DFT results

PET-OMat-S (machine-learned potential) gives InBi2Te4 (indium bismuth telluride) [R3m] (R3m order with 30% unlike pairs) (remark: doubtful: it includes the strain energy of another functional's geometry) a ΔE relative to the R-3m ordered structure (40% unlike pairs) of 15.16 meV per atom.
SCAN+rVV10 gives SiSb2Te4 [R3m] (R3m order with 10% unlike pairs) (remark: doubtful: it includes the strain energy of another functional's geometry) a ΔE relative to the R-3m ordered structure (40% unlike pairs) of 14.58 meV per atom.
MACE-MPA-0 (machine-learned potential) gives GeAs2Te4 [R3m] (R3m order with 30% unlike pairs) (remark: doubtful: it includes the strain energy of another functional's geometry) a ΔE relative to the R-3m ordered structure (40% unlike pairs) of 1.659 meV per atom.
MS-PBEl gives Pb4S2SeTe [R3m] (R3m order with 10% unlike pairs) (remark: doubtful: it includes the strain energy of another functional's geometry) a ΔE relative to the R-3m ordered structure (40% unlike pairs) of -0.688 meV per atom.